Compound; Space group; Method; Bulk elastic modulus [GPa]
ZrTiPt2Si2; R3m; PET-MAD-S 1.6 (machine-learned potential); 171
Mg3Ir2PtIn3; P-62m; PBEsol; 118
CdZn5Se4S2; P31m; PBEsol; 66
TiNi2Si3; I4/mmm; PET-OMat-S (machine-learned potential); 152
Sc6MoAs2; P-62m; PET-OMAD-S (machine-learned potential); 81
Mn4FeRu3Ni4Ga4; P-43m; PBEsol; 210
Cd2Zn2Se3Te; R3m; Stillinger-Weber (force field); 62
MgGa2; I4/mmm; PET-OMat-S (machine-learned potential); 41
K2HSBr; P2_1/m; PBEsol; 15
Sc5CoAg4; P4/mmm; MACE-MPA-0 (machine-learned potential); 75
ZnIn2S4 (zinc indium sulfide); P-42m; r²SCAN; 46
HfZrCoSi2; C2/m; PBEsol; 175
Sc6Pt4AlGa; C2/m; MACE-MPA-0 (machine-learned potential); 110
OsFeP2; Pmc21; PBEsol; 244
Fe9Se7S; F-43m; SevenNet-l3i5 (machine-learned potential); 67
Sr4Li4Cu3AgO8; Pm; SevenNet-0 (machine-learned potential); 60
Sr2SH2; P-3m1; WC; 46
Cd3Se2Te; I-4m2; Stillinger-Weber (force field); 49
CaCu2Si; R-3m; LDA; 79
NaCl-type magnesium telluride; -; r²SCAN; 50
ordered PbS0.6Se0.4; C2/m; PBEsol; 57
Ba2UCoO6; Fm-3m; PBEsol; 130
BaMo3Te3; P6_3/m; r²SCAN; 51
Ge4SSe2Te; Pm; rVV10; 28